Simulation summary

formula, system, functional, remark, shortest I(adsorbate)–Ni(surface) bond length [Å], length of the longest bond from iodine to surface nickel [Å], height above the topmost non-hydrogen atom of the adsorbate-free surface [Å]
clean NiAl(110) surface, "I atom (bonded to 2 Ni of the surface; one of 2 alike) of intact adsorbed SiH2I2, surface coverage 1.08 nm⁻²", r2SCAN+rVV10, "partly dissociated, with a bond stretched by over 18%", 2.64, 2.73, 2.2